Computed values

Task: estimate the r²SCAN+rVV10 result for the etch step *YF3 + *O + HF(g) + H2O(g) → *YF3-F + *O-H + H2O(g) (HF splitting its H-F bond over YF3 and O, with H2O as the proton's relay) on fluorinated cubic bixbyite Y$_2$O$_3$(111) with F density 9.3 nm⁻² (lateral cell size: 1.94 nm²) (remark: the surface has many forms, and lower ones may exist).
Answer: Y-F distance at the transition state (a bond that the reaction forms) 2.27 Å, O-H distance at the transition state (a bond that the reaction forms, shorter of two) 1.24 Å, O-H distance at the transition state (a bond that the reaction forms, longer of two) 1.31 Å, F-H distance at the transition state (a bond that the reaction breaks) 1.12 Å, O-H distance at the transition state (a bond that the reaction breaks) 1.16 Å and lower bound on the transition state's imaginary frequency 777 cm-1